We ran DFT-PBEsol on Co₄Fe₈Ni₃Pd (No. 25) (remark: doubtful: the cell and its end members may not have kept one structure) and found that its mixing energy relative to Fe₂CoNi and Fe₂CoPd in the Pmma structure is 13.06 meV/atom.